First-principles data

Calculations on gaseous RhCl(CO) (name: carbonylchlororhodium) with binary-encounter-Bethe (BEB) theory on Hartree-Fock orbitals with an ωB97M-V threshold (remark: not checked against measurements; Hartree-Fock's electronic state may differ from DFT's; a ground state's spin is unsure) yield a total electron ionization (EI) cross-section maximum of 10.8 Å² and an electron energy E_max at peak ionization cross section of 80 eV.

Calculations on gaseous nPrCOOH (name: butyric acid) with binary-encounter-Bethe (BEB) theory on Hartree-Fock orbitals with an ωB97M-V threshold yield a total electron ionization (EI) cross-section maximum of 12.2 Å².

Calculations on gaseous Ru(NMe2)3 (name: tris(dimethylamido)ruthenium) with binary-encounter-Bethe (BEB) theory on Hartree-Fock orbitals with an ωB97M-V threshold (remark: not checked against measurements; its ionization threshold is unsure; Hartree-Fock's electronic state may differ from DFT's) yield a total electron ionization (EI) cross-section maximum of 28.6 Å² and an electron energy E_max at peak ionization cross section of 77 eV.

Calculations on gaseous Hf(SiMe3)(OMe)3 (name: trimethoxo(trimethylsilyl)hafnium) with binary-encounter-Bethe (BEB) theory on Hartree-Fock orbitals with an ωB97M-V threshold (remark: not checked against measurements; Hartree-Fock's electronic state may differ from DFT's) yield a total electron ionization (EI) cross-section maximum of 29.2 Å² and an electron energy E_max at peak ionization cross section of 76 eV.

Calculations on gaseous CF3SO3H (name: trifluoromethanesulfonic acid) with binary-encounter-Bethe (BEB) theory on Hartree-Fock orbitals with an ωB97M-V threshold yield a total electron ionization (EI) cross-section maximum of 9.95 Å².

Calculations on gaseous NMe2 (name: dimethylaminyl radical) with binary-encounter-Bethe (BEB) theory on Hartree-Fock orbitals with an ωB97M-V threshold (remark: its ionization threshold is unsure) yield a total electron ionization (EI) cross-section maximum of 7.44 Å².

With binary-encounter-Bethe (BEB) theory on Hartree-Fock orbitals with an ωB97M-V threshold, we obtain for gaseous In(EtCp)Me (name: (ethylcyclopentadienyl)(methyl)indium) (remark: not checked against measurements) a total electron ionization (EI) cross-section maximum of 23.7 Å² and an electron energy E_max at peak ionization cross section of 72 eV.

With binary-encounter-Bethe (BEB) theory on Hartree-Fock orbitals with an ωB97M-V threshold, we obtain for gaseous AgH (name: silver monohydride) (remark: not checked against measurements; Hartree-Fock's electronic state may differ from DFT's) a total electron ionization (EI) cross-section maximum of 5.57 Å² and an electron energy E_max at peak ionization cross section of 79 eV.

Calculations on gaseous GeH2(CO) (name: carbonyldihydridogermanium) with binary-encounter-Bethe (BEB) theory on Hartree-Fock orbitals with an ωB97M-V threshold (remark: not checked against measurements) yield a total electron ionization (EI) cross-section maximum of 7.08 Å² and an electron energy E_max at peak ionization cross section of 65 eV.

Calculations on gaseous GeCl(NMe2)2 (name: chlorobis(dimethylamido)germanium) with binary-encounter-Bethe (BEB) theory on Hartree-Fock orbitals with an ωB97M-V threshold (remark: not checked against measurements; its ionization threshold is unsure) yield a total electron ionization (EI) cross-section maximum of 21.4 Å² and an electron energy E_max at peak ionization cross section of 74 eV.

Calculations on gaseous Ti(NH2)4 (name: tetraamidotitanium) with binary-encounter-Bethe (BEB) theory on Hartree-Fock orbitals with an ωB97M-V threshold (remark: not checked against measurements; Hartree-Fock's electronic state may differ from DFT's) yield a total electron ionization (EI) cross-section maximum of 14.4 Å² and an electron energy E_max at peak ionization cross section of 78 eV.

Calculations on gaseous Pd(PF3)3 (name: tris(trifluorophosphine)palladium) with binary-encounter-Bethe (BEB) theory on Hartree-Fock orbitals with an ωB97M-V threshold (remark: not checked against measurements; Hartree-Fock's electronic state may differ from DFT's) yield a total electron ionization (EI) cross-section maximum of 19.6 Å² and an electron energy E_max at peak ionization cross section of 110 eV.

With binary-encounter-Bethe (BEB) theory on Hartree-Fock orbitals with an ωB97M-V threshold, we obtain for gaseous Co(SiH3)(CO)2 (name: dicarbonyl(silyl)cobalt) (remark: not checked against measurements; its ionization threshold is unsure; Hartree-Fock's electronic state may differ from DFT's; a ground state's spin is unsure) a total electron ionization (EI) cross-section maximum of 12.1 Å² and an electron energy E_max at peak ionization cross section of 82 eV.

Calculations on gaseous [GaI3]2 (name: gallium triiodide dimer) with binary-encounter-Bethe (BEB) theory on Hartree-Fock orbitals with an ωB97M-V threshold (remark: not checked against measurements) yield a total electron ionization (EI) cross-section maximum of 34.2 Å² and an electron energy E_max at peak ionization cross section of 57 eV.

With binary-encounter-Bethe (BEB) theory on Hartree-Fock orbitals with an ωB97M-V threshold, we obtain for gaseous GeClBr (name: bromochlorogermylene) (remark: not checked against measurements) a total electron ionization (EI) cross-section maximum of 10.5 Å² and an electron energy E_max at peak ionization cross section of 62 eV.

With binary-encounter-Bethe (BEB) theory on Hartree-Fock orbitals with an ωB97M-V threshold, we obtain for gaseous CoCl2(SMe2) (name: dichloro(dimethyl sulfide)cobalt) (remark: not checked against measurements; Hartree-Fock's electronic state may differ from DFT's) a total electron ionization (EI) cross-section maximum of 17.7 Å² and an electron energy E_max at peak ionization cross section of 74 eV.

Calculations on gaseous WFCl (name: chlorofluorotungsten) with binary-encounter-Bethe (BEB) theory on Hartree-Fock orbitals with an ωB97M-V threshold (remark: not checked against measurements; its ionization threshold is unsure; Hartree-Fock's electronic state may differ from DFT's; a ground state's spin is unsure) yield a total electron ionization (EI) cross-section maximum of 8.47 Å² and an electron energy E_max at peak ionization cross section of 76 eV.

With binary-encounter-Bethe (BEB) theory on Hartree-Fock orbitals with an ωB97M-V threshold, we obtain for gaseous InO(OH) (name: hydroxooxoindium) (remark: not checked against measurements) a total electron ionization (EI) cross-section maximum of 7.80 Å² and an electron energy E_max at peak ionization cross section of 89 eV.

Calculations on gaseous Ru(OAc)2 (name: bis(acetato)ruthenium) with binary-encounter-Bethe (BEB) theory on Hartree-Fock orbitals with an ωB97M-V threshold (remark: not checked against measurements; Hartree-Fock's electronic state may differ from DFT's) yield a total electron ionization (EI) cross-section maximum of 18.1 Å² and an electron energy E_max at peak ionization cross section of 92 eV.

Calculations on gaseous IrCp(N2) (name: (cyclopentadienyl)(dinitrogen)iridium) with binary-encounter-Bethe (BEB) theory on Hartree-Fock orbitals with an ωB97M-V threshold (remark: not checked against measurements; Hartree-Fock's electronic state may differ from DFT's) yield a total electron ionization (EI) cross-section maximum of 19.6 Å² and an electron energy E_max at peak ionization cross section of 76 eV.

With binary-encounter-Bethe (BEB) theory on Hartree-Fock orbitals with an ωB97M-V threshold, we obtain for gaseous Nb(NtBu)Cl (name: (tert-butylimido)chloroniobium) (remark: not checked against measurements; Hartree-Fock's electronic state may differ from DFT's) a total electron ionization (EI) cross-section maximum of 20.6 Å² and an electron energy E_max at peak ionization cross section of 72 eV.

Calculations on gaseous GeCl(NH2)2 (name: diamidochlorogermanium) with binary-encounter-Bethe (BEB) theory on Hartree-Fock orbitals with an ωB97M-V threshold (remark: not checked against measurements) yield a total electron ionization (EI) cross-section maximum of 11.3 Å² and an electron energy E_max at peak ionization cross section of 72 eV.

Calculations on gaseous RuF3(OH) (name: trifluoro(hydroxo)ruthenium) with binary-encounter-Bethe (BEB) theory on Hartree-Fock orbitals with an ωB97M-V threshold (remark: not checked against measurements; its ionization threshold is unsure; Hartree-Fock's electronic state may differ from DFT's; a ground state's spin is unsure) yield a total electron ionization (EI) cross-section maximum of 8.02 Å² and an electron energy E_max at peak ionization cross section of 117 eV.

With binary-encounter-Bethe (BEB) theory on Hartree-Fock orbitals with an ωB97M-V threshold, we obtain for gaseous Ru(CO)4(OH2) (name: aquatetracarbonylruthenium) (remark: not checked against measurements; Hartree-Fock's electronic state may differ from DFT's) a total electron ionization (EI) cross-section maximum of 17.6 Å² and an electron energy E_max at peak ionization cross section of 92 eV.

Calculations on gaseous Nb(NtBu)F3 (name: (tert-butylimido)trifluoroniobium) with binary-encounter-Bethe (BEB) theory on Hartree-Fock orbitals with an ωB97M-V threshold (remark: not checked against measurements; Hartree-Fock's electronic state may differ from DFT's) yield a total electron ionization (EI) cross-section maximum of 18.0 Å² and an electron energy E_max at peak ionization cross section of 90 eV.

With binary-encounter-Bethe (BEB) theory on Hartree-Fock orbitals with an ωB97M-V threshold, we obtain for gaseous SeH(OtBu) (name: (tert-butoxo)hydridoselenium) (remark: not checked against measurements) a total electron ionization (EI) cross-section maximum of 16.0 Å² and an electron energy E_max at peak ionization cross section of 75 eV.

With binary-encounter-Bethe (BEB) theory on Hartree-Fock orbitals with an ωB97M-V threshold, we obtain for gaseous ZrI (name: zirconium monoiodide) (remark: not checked against measurements; Hartree-Fock's electronic state may differ from DFT's; a ground state's spin is unsure) a total electron ionization (EI) cross-section maximum of 12.0 Å² and an electron energy E_max at peak ionization cross section of 49 eV.

Calculations on gaseous OsMe2 (name: dimethylosmium) with binary-encounter-Bethe (BEB) theory on Hartree-Fock orbitals with an ωB97M-V threshold (remark: not checked against measurements; Hartree-Fock's electronic state may differ from DFT's) yield a total electron ionization (EI) cross-section maximum of 12.5 Å² and an electron energy E_max at peak ionization cross section of 70 eV.

Calculations on gaseous Ru(PF3)2 (name: bis(trifluorophosphine)ruthenium) with binary-encounter-Bethe (BEB) theory on Hartree-Fock orbitals with an ωB97M-V threshold (remark: not checked against measurements; Hartree-Fock's electronic state may differ from DFT's; a ground state's spin is unsure) yield a total electron ionization (EI) cross-section maximum of 15.4 Å² and an electron energy E_max at peak ionization cross section of 103 eV.

With binary-encounter-Bethe (BEB) theory on Hartree-Fock orbitals with an ωB97M-V threshold, we obtain for gaseous IrO2H2 (name: dihydridodioxoiridium) (remark: not checked against measurements; its ionization threshold is unsure; Hartree-Fock's electronic state may differ from DFT's) a total electron ionization (EI) cross-section maximum of 7.63 Å² and an electron energy E_max at peak ionization cross section of 92 eV.

With binary-encounter-Bethe (BEB) theory on Hartree-Fock orbitals with an ωB97M-V threshold, we obtain for gaseous Au(OH) (name: hydroxogold) (remark: not checked against measurements; Hartree-Fock's electronic state may differ from DFT's) a total electron ionization (EI) cross-section maximum of 7.96 Å² and an electron energy E_max at peak ionization cross section of 84 eV.

Calculations on gaseous SiCl2(NH2)2 (name: diaminodichlorosilane) with binary-encounter-Bethe (BEB) theory on Hartree-Fock orbitals with an ωB97M-V threshold (remark: not checked against measurements) yield a total electron ionization (EI) cross-section maximum of 13.5 Å² and an electron energy E_max at peak ionization cross section of 74 eV.